Computed values

We ran PBEsol on HSE06 geometries on Ge on Si's site next to interstitial Co in diamond cubic Si [Fd-3m] (charge +1, spin 1, about C2v symmetry, nucleus: Si with 4 Si at 2.35 to 2.39 Å and 1 Co at 2.42 Å, 2.42 Å from the atom with the most spin, mean of 2 alike) (remark: the isotropic part lacks core polarization) and found that its isotropic hyperfine interaction with the ²⁹Si nucleus is -3.69 MHz and its axial component b of the ²⁹Si hyperfine tensor (A∥ = a + 2b) is 2.09 MHz.
We ran DD-PBE0 on HSE06 geometries on a B dopant on a Si site complexed with a C self-interstitial (B_Si–C_i) in 4H-carborundum [P6_3mc] (4H polytype, charge 0, spin 1/2, on the hexagonal site of Si, about Cs symmetry, nucleus: Si with 4 C at 1.87 to 1.94 Å, 2.94 Å from the atom with the most spin, mean of 2 alike) (remark: the isotropic part lacks core polarization) and found that its isotropic hyperfine interaction with the ²⁹Si nucleus is -84.9 MHz and its axial component b of the ²⁹Si hyperfine tensor (A∥ = a + 2b) is -5.54 MHz.
We ran r²SCAN on HSE06 geometries on a P dopant on a Si site complexed with a P dopant on a Si site (PSi–PSi) in beta-trisilicon tetranitride [P6_3/m] (charge +1, spin 1/2, about C1 symmetry, nucleus: Si with 4 N at 1.72 to 1.73 Å, 2.89 Å from the atom with the most spin) (remark: this charge is never the stable one; the isotropic part lacks core polarization) and found that its isotropic hyperfine interaction with the ²⁹Si nucleus is -78.4 MHz and its axial component b of the ²⁹Si hyperfine tensor (A∥ = a + 2b) is -5.16 MHz.